* CoPd3 (I4/mmm), (100) surface, d_slab = 5.7 Å: r2SCAN (remark: doubtful: it includes the strain energy of another functional's geometry) surface energy 1.64 J/m²
* BaCa2Au2 (I4/mmm), (100) surface, 9.6 Å film: r2SCAN surface energy 0.51 J/m²
* In2GaTe2Se (Imm2), (100) surface, d_slab = 8.4 Å: PBEsol surface energy 0.37 J/m²
* InGa3N2As2 (P3m1), (11-20) surface, 7.2 Å film: TM (remark: doubtful: it includes the strain energy of another functional's geometry) surface energy 0.06 J/m²
* Pt5Cu (P4/mmm), (110) surface, d_slab = 3.9 Å: HSE06 (remark: doubtful: it includes the strain energy of another functional's geometry) surface energy 2.02 J/m²
* Al5As3Sb2 (Cm), (010) surface, d_slab = 4.2 Å: r2SCAN surface energy 0.59 J/m²
* ScIn3GaN5 (Imm2), (100) surface, d_slab = 6.9 Å: MACE-MPA-0 (machine-learned potential) (remark: doubtful: the cells may differ in a second way, such as a distortion that only some of them made, so their differences needn't come from the stated change) surface energy 1.21 J/m²
* LiSrP (P63/mmc), (11-20) surface, 6.5 Å film: r2SCAN surface energy 1.01 J/m²
* AgCuTeO (P4/nmm), (100) surface, d_slab = 3.8 Å: LDA (remark: doubtful: it includes the strain energy of another functional's geometry) surface energy 0.55 J/m²
* Sc2TeSe (P63/mmc), (11-20) surface, d_slab = 7.8 Å: r2SCAN surface energy 0.88 J/m²
* CaAu2AgZn2 (P-3m1), (10-10) surface, d_slab = 7.7 Å: r2SCAN surface energy 1.13 J/m²
* Sc2SiSe (Cmcm), (010) surface, 10.4 Å film: r2SCAN surface energy 0.31 J/m²
* TiW3 (Fm-3m), (110) surface, d_slab = 11.1 Å: PET-OMAD-S (machine-learned potential) surface energy 3.05 J/m²
* Zr2VN2 (C2/m), (110) surface, d_slab = 8.2 Å: LDA (remark: doubtful: it includes the strain energy of another functional's geometry) surface energy 2.95 J/m²
* TiV2Cr (P4/mmm), (110) surface, d_slab = 6.2 Å: PBEsol surface energy 2.51 J/m²
* NiCu (C2/m), (001) surface, d_slab = 7.7 Å: LDA (remark: doubtful: it includes the strain energy of another functional's geometry) surface energy 2.97 J/m²
* Ta3W2Ru (P4/mmm), (110) surface, d_slab = 6.8 Å: r2SCAN surface energy 3.16 J/m²
* Ca3FeN3 (Cmcm), (001) surface, d_slab = 12.4 Å: HSE06 (remark: doubtful: it includes the strain energy of another functional's geometry) surface energy 0.93 J/m²
* Mg2YIn3 (Cmmm), (100) surface, d_slab = 6.8 Å: r2SCAN surface energy 0.86 J/m²
* W4Mo5 (I4/mmm), (110) surface, d_slab = 6.7 Å: r2SCAN+SOC surface energy 3.28 J/m²
* ScGe (I41/amd), (001) surface, 10.0 Å film: PET-OMAD-S (machine-learned potential) surface energy 1.05 J/m²
* Pd6Cu2Ge (P-62m), (10-10) surface, d_slab = 18.8 Å: r2SCAN surface energy 1.49 J/m²
* FeB (Pnma), (001) surface, d_slab = 5.9 Å: WC (remark: doubtful: it includes the strain energy of another functional's geometry) surface energy 3.14 J/m²
* Ge2Sb2SeTe4 (Cm), (010) surface, d_slab = 8.9 Å: HSE06 (remark: doubtful: it includes the strain energy of another functional's geometry) surface energy 0.16 J/m²
* Hg2SeTe (P-4m2), (100) surface, d_slab = 6.7 Å: Stillinger-Weber (force field) surface energy 0.47 J/m²
* Pd6Sb2P (P-62m), (10-10) surface, d_slab = 12.0 Å: SCAN+rVV10 (remark: doubtful: it includes the strain energy of another functional's geometry) surface energy 0.96 J/m²
* Fe5Co4 (I4/mmm), (110) surface, d_slab = 11.9 Å: r2SCAN surface energy 2.59 J/m²
* MgTiAu4 (P4/mmm), (110) surface, d_slab = 4.8 Å: r2SCAN surface energy 1.05 J/m²
* AuCd-type MoPt, (110) surface, d_slab = 7.0 Å: PBEsol surface energy 3.11 J/m²
* Ni2PtF8 (C2/m), (001) surface, d_slab = 12.5 Å: r2SCAN+rVV10 (remark: not the ground state) surface energy 0.37 J/m²
* Ta9Nb2 (C2/m), (110) surface, d_slab = 8.9 Å: LDA (remark: doubtful: it includes the strain energy of another functional's geometry) surface energy 2.83 J/m²
* Mg2Sn2GeO8 (C2/m), (100) surface, 15.0 Å film: HSE06 surface energy 0.75 J/m²